Simulation summary

HISS + transition-state theory with a kT/h prefactor gives an N dangling bond (backed by two Si) near the interface of nitrided SiO2 on Si0.75Ge0.25(110) strained to Si (0.3 Å into the amorphous SiO2 from interface 2, total charge 0, reaction: N• + H2 → N-H + H) (remark: one path at one site in one model; the released atom ends up bonded, not free; not checked against measurements) a base-10 logarithm of the reverse rate constant (s⁻¹) including zero-point energy at 125 °C of -4.8 and a base-10 logarithm of the reverse rate constant (s⁻¹) including zero-point energy at 400 °C of 2.6.